Crystal, Case, Theory, Remark, Co 2p3/2 core-level shift with respect to the substrate line [eV]
bare Co(0001), "surface Co atom (bonded to 2 H and 9 Co; 0.1 Å above the adsorbate-free surface's top heavy atom) beside the adsorbed product of the step H2 → H* + H* (H2 dissociates at a bond to H), coverage 1.19 per nm²", PBEsol ΔSCF on r²SCAN+rVV10 geometries, the product may have lower forms; about the mean of a spin-split line, -0.18